First-principles data

Crystal & Space group & Case & Functional & Remark & Substitution energy E$_{sub}$ [eV] \\
\hline
AlCoMn$_2$ & F-43m & lead on the aluminum site ($\mathrm{Pb_{Al}}$), 1 in 8 & r2SCAN+rVV10 & doubtful: the run may have ended in a false, metastable or unconverged electronic or spin state & 1.91 \\
Cu$_2$Pt$_9$Ta & P4/mmm & niobium on the tantalum site ($\mathrm{Nb_{Ta}}$), 1 in 4 & N12 & doubtful: it includes the strain energy of another functional's geometry & 0.19 \\
Pb$_3$SSe$_2$ & P-1 & arsenic on the selenium site ($\mathrm{As_{Se}}$) (site 1 of 2), 1 in 8 & SevenNet-0 (machine-learned potential) & - & 1.22 \\
WNb$_2$S$_4$Se$_2$ & - & antimony on the selenium site ($\mathrm{Sb_{Se}}$) in a sheet, 1 in 8 & HSE06 & doubtful: it includes the strain energy of another functional's geometry & 1.53 \\
cassiterite (SnO$_2$) & - & nickel on the tin site ($\mathrm{Ni_{Sn}}$), 1 in 8 & WC & doubtful: it includes the strain energy of another functional's geometry & 4.42 \\
InBP$_2$ & P3m1 & gallium on the indium site ($\mathrm{Ga_{In}}$) (site 1 of 2), 1 in 8 & r2SCAN & - & -1.09 \\
Mg3In & P63/mmc & Ge substituting for In, 1 in 12 & rVV10 & doubtful: it includes the strain energy of another functional's geometry & 0.04 \\
SnGeSi$_4$ & P-3m1 & indium on the tin site ($\mathrm{In_{Sn}}$), 1 in 6 & LDA & doubtful: it includes the strain energy of another functional's geometry & 0.27 \\
4Hb-TaS$_2$ & P6$_3$/mmc & nitrogen on the sulfur site ($\mathrm{N_{S}}$) (site 1 of 2), 1 in 24 & r2SCAN+D3(BJ) & - & 0.69 \\
Al$_3$In$_2$As$_4$Sb & I-4m2 & tin on the arsenic site ($\mathrm{Sn_{As}}$) (site 2 of 2), 1 in 12 & HSE06 & doubtful: it includes the strain energy of another functional's geometry & 2.24 \\
TiCu$_4$Te$_4$ & I-42m & phosphorus on the tellurium site ($\mathrm{P_{Te}}$), 1 in 16 & r2SCAN & - & 0.60 \\
Sc$_4$SiTe$_3$ & I4/mmm & nickel on the silicon site ($\mathrm{Ni_{Si}}$), 1 in 4 & r2SCAN & - & 1.35 \\
InRu$_2$Ta & P4/mmm & thallium on the indium site ($\mathrm{Tl_{In}}$), 1 in 8 & MACE-MPA-0+D3(BJ) (machine-learned potential) & - & 1.14 \\
TiNi3Si8 & R-3m & Co substituting for Ni (site 2 of 2), 1 in 12 & r2SCAN+rVV10 & - & -0.60 \\
AlFe$_2$Mo & Fm-3m & chromium on the molybdenum site ($\mathrm{Cr_{Mo}}$), 1 in 8 & PBEsol & not the ground state & 0.04 \\
Ti$_2$LaSrO$_6$ & Pmn2$_1$ & nitrogen on the oxygen site ($\mathrm{N_{O}}$) (site 3 of 4), 1 in 24 & HSE06 & doubtful: it includes the strain energy of another functional's geometry & 2.52 \\
NaK$_2$SbCl$_6$ & R3 & cesium on the potassium site ($\mathrm{Cs_{K}}$) (site 2 of 2), 1 in 8 & SevenNet-0 (machine-learned potential) & - & -0.15 \\
In$_3$Pd$_2$Sc$_3$ & P-62m & lead on the indium site ($\mathrm{Pb_{In}}$), 1 in 9 & r2SCAN+rVV10 & doubtful: it includes the strain energy of another functional's geometry & 0.23 \\
TiZnSiO$_5$ & Cc & indium on the zinc site ($\mathrm{In_{Zn}}$), 1 in 4 & PBEsol & - & 1.06 \\
Cu$_2$MgBa & R-3m & gallium on the magnesium site ($\mathrm{Ga_{Mg}}$), 1 in 8 & optB88-vdW & doubtful: it includes the strain energy of another functional's geometry & -0.39 \\
Ag2CuPTe4 & I-4 & Cd substituting for Ag (site 2 of 2), 1 in 8 & HSE06 & doubtful: it includes the strain energy of another functional's geometry & 0.05 \\
3R-AlCuO$_2$ & - & rhenium on the copper site ($\mathrm{Re_{Cu}}$), 1 in 16 & HSE06 & - & 3.68 \\
B2 FeSi & - & indium on the iron site ($\mathrm{In_{Fe}}$), 1 in 16 & r2SCAN & - & 6.67 \\
ζ-Sn$_3$Cu$_{10}$ & P6$_3$/m & silver on the copper site ($\mathrm{Ag_{Cu}}$) (site 2 of 4), 1 in 20 & HSE06 & - & 0.33 \\
HgCdTe$_2$ & P3m1 & sulfur on the tellurium site ($\mathrm{S_{Te}}$) (site 4 of 6), 1 in 24 & r2SCAN+D3(BJ) & - & 0.02 \\
thortveitite (Sc$_2$Si$_2$O$_7$) & - & zinc on the silicon site ($\mathrm{Zn_{Si}}$), 1 in 8 & LDA & doubtful: it includes the strain energy of another functional's geometry & 9.61 \\
NiAs-type AlAs & P6$_3$/mmc & cobalt on the aluminum site ($\mathrm{Co_{Al}}$), 1 in 18 & MACE-MPA-0 (machine-learned potential) & - & 0.84 \\
chalcopyrite GaCuTe$_2$ & I-42d & zinc on the gallium site ($\mathrm{Zn_{Ga}}$), 1 in 8 & SOGGA11 & - & -0.03 \\
ilmenite-type TiZnO$_3$ & R-3 & selenium on the zinc site ($\mathrm{Se_{Zn}}$), 1 in 8 & OFR2 & doubtful: it includes the strain energy of another functional's geometry & 4.56 \\
Hf$_3$S$_5$Te & P3m1 & bismuth on the tellurium site ($\mathrm{Bi_{Te}}$), 1 in 4 & rVV10 & - & 1.19 \\
Al$_3$Pd$_5$ & Pbam & tin on the aluminum site ($\mathrm{Sn_{Al}}$) (8-fold site), 1 in 12 & r2SCAN+SOC & doubtful: it includes the strain energy of another functional's geometry & 1.56 \\
Pb$_3$Zr$_5$Te & P6$_3$/mcm & titanium on the zirconium site ($\mathrm{Ti_{Zr}}$) (8-fold site), 1 in 20 & r2SCAN & - & 0.72 \\